Simulation summary

Crystal & Space group & System & Method & Volume [Å³/atom] \\
\hline
Al5SeS4 & Immm & - & r2SCAN+SOC & 18 \\
Cs2LiCrH6 & P-3m1 & spins ferromagnetic & DFT-r2SCAN & 17 \\